surface reaction CNH2_ads → CNH_ads + H_ads on single-crystal Mo(111) by harmonic transition-state theory on RPBE//rev-vdW-DF2 -> log10 of the forward rate constant in s⁻¹ (200 °C) 5.3, log10 of the forward rate constant in s⁻¹ (300 °C) 6.7, log10 of the forward rate constant in s⁻¹ (400 °C) 7.8, log10 of the backward rate constant in s⁻¹ (300 °C, per site at unit coverages) 2.0
the reaction CCHCH2CC* + O* → CCHCHCC* + OH* on Ru(0001) by harmonic transition-state theory on rev-vdW-DF2 (remark: this method missed its lab check on barriers) -> log10 of the forward rate constant in s⁻¹ (200 °C, per site at unit coverages) -2.5, log10 of the forward rate constant in s⁻¹ (300 °C, per site at unit coverages) 0.2, log10 of the forward rate constant in s⁻¹ (400 °C, per site at unit coverages) 2.1, log10 of the backward rate constant in s⁻¹ (300 °C, per site at unit coverages) 4.3
surface reaction CH2CHCHCH2O_ads → CH2CHCHCH2_ads + O_ads on single-crystal Rh(211) by harmonic transition-state theory on optB88-vdW//rev-vdW-DF2 (remark: the same calculation in rev-vdW-DF2 missed its lab check on barriers) -> log10 of the forward rate constant in s⁻¹ (200 °C) 5.8, log10 of the forward rate constant in s⁻¹ (300 °C) 7.2, log10 of the forward rate constant in s⁻¹ (400 °C) 8.1, log10 of the backward rate constant in s⁻¹ (300 °C, per site at unit coverages) -0.7
the reaction cyclo[CH(SiH2)CHCHCHCH]* → cyclo[CH(SiH)CHCHCHCH]* + H* on Si-terminated MnP-type RhSi(011) (axes b < a < c) by harmonic transition-state theory on optB88-vdW//rev-vdW-DF2 (remark: the same calculation in rev-vdW-DF2 missed its lab check on barriers) -> log10 of the forward rate constant in s⁻¹ (200 °C) 8.2, log10 of the forward rate constant in s⁻¹ (300 °C) 9.1, log10 of the forward rate constant in s⁻¹ (400 °C) 9.8, log10 of the backward rate constant in s⁻¹ (300 °C, per site at unit coverages) 9.8
Ir(CH2CHCH2)* → Ir(CH2CHCH)* + H* on Al/Ir-terminated IrAl(110) by harmonic transition-state theory on RPBE//rev-vdW-DF2 -> log10 of the forward rate constant in s⁻¹ (200 °C) 4.0, log10 of the forward rate constant in s⁻¹ (300 °C) 5.5, log10 of the forward rate constant in s⁻¹ (400 °C) 6.5, log10 of the backward rate constant in s⁻¹ (300 °C, per site at unit coverages) 5.3
WO(OH)(a) → WO(a) + OH(a) at the Si-terminated WSi2(112) surface, tetragonal polymorph by harmonic transition-state theory on optB88-vdW//rev-vdW-DF2 (remark: the same calculation in rev-vdW-DF2 missed its lab check on barriers) -> log10 of the forward rate constant in s⁻¹ (200 °C) 7.7, log10 of the forward rate constant in s⁻¹ (300 °C) 8.6, log10 of the forward rate constant in s⁻¹ (400 °C) 9.2, log10 of the backward rate constant in s⁻¹ (300 °C, per site at unit coverages) 6.3
surface reaction CH3CH(CH2)OH_ads → CH2CH(CH2)OH_ads + H_ads on single-crystal Ir(111) by harmonic transition-state theory on rev-vdW-DF2 (remark: this method missed its lab check on barriers) -> log10 of the forward rate constant in s⁻¹ (200 °C) 7.5, log10 of the forward rate constant in s⁻¹ (300 °C) 8.4, log10 of the forward rate constant in s⁻¹ (400 °C) 9.0, log10 of the backward rate constant in s⁻¹ (300 °C, per site at unit coverages) 5.3
reaction CoCl2* + H* → CoCl* + HCl* on Si-terminated CoSi2(111) by harmonic transition-state theory on RPBE//rev-vdW-DF2 (remark: the saddle is only one stage's, and another may be higher; DFT didn't follow the whole path) -> log10 of the forward rate constant in s⁻¹ (200 °C, per site at unit coverages) 3.9, log10 of the forward rate constant in s⁻¹ (300 °C, per site at unit coverages) 5.7, log10 of the forward rate constant in s⁻¹ (400 °C, per site at unit coverages) 6.9, log10 of the backward rate constant in s⁻¹ (300 °C, per site at unit coverages) 10.9
Ti(NH2)I3* fragmentation step giving TiI3* + NH2* on a TiN(100) slab with an N/Ti mixed termination by harmonic transition-state theory on optB88-vdW//rev-vdW-DF2 (remark: the same calculation in rev-vdW-DF2 missed its lab check on barriers) -> log10 of the forward rate constant in s⁻¹ (200 °C) -3.6, log10 of the forward rate constant in s⁻¹ (300 °C) -0.6, log10 of the forward rate constant in s⁻¹ (400 °C) 1.5, log10 of the backward rate constant in s⁻¹ (300 °C, per site at unit coverages) 10.8
elementary step COH* → OH* + C* on the Si-terminated (111) surface of C54-TiSi2 by harmonic transition-state theory on RPBE//rev-vdW-DF2 -> log10 of the forward rate constant in s⁻¹ (200 °C) 9.8, log10 of the forward rate constant in s⁻¹ (300 °C) 10.2, log10 of the forward rate constant in s⁻¹ (400 °C) 10.6
surface reaction C2H4* + O* ⟶ CH2CH* + OH* on the Cu(111) slab by harmonic transition-state theory on rev-vdW-DF2 (remark: this method missed its lab check on barriers) -> log10 of the forward rate constant in s⁻¹ (200 °C, per site at unit coverages) 3.3, log10 of the forward rate constant in s⁻¹ (300 °C, per site at unit coverages) 4.8, log10 of the forward rate constant in s⁻¹ (400 °C, per site at unit coverages) 6.0, log10 of the backward rate constant in s⁻¹ (300 °C, per site at unit coverages) 5.7
CO(a) → C(a) + O(a) step on a NiSi2(111) slab with Si termination by harmonic transition-state theory on rev-vdW-DF2 (remark: this method missed its lab check on barriers) -> log10 of the forward rate constant in s⁻¹ (200 °C) -4.0, log10 of the forward rate constant in s⁻¹ (300 °C) -1.3, log10 of the forward rate constant in s⁻¹ (400 °C) 0.7, log10 of the backward rate constant in s⁻¹ (300 °C, per site at unit coverages) 4.8, log10 of the reaction probability per collision from the gas (300 °C) -14.7
Ni(CH3NC(CH3)NCH2)* → Ni* + CH3NC(CH3)NCH2* on NiAl(110) (mixed Al/Ni termination) by harmonic transition-state theory on rev-vdW-DF2 (remark: this method missed its lab check on barriers) -> log10 of the forward rate constant in s⁻¹ (200 °C) 7.5, log10 of the forward rate constant in s⁻¹ (300 °C) 8.5, log10 of the forward rate constant in s⁻¹ (400 °C) 9.1, log10 of the backward rate constant in s⁻¹ (300 °C, per site at unit coverages) 9.2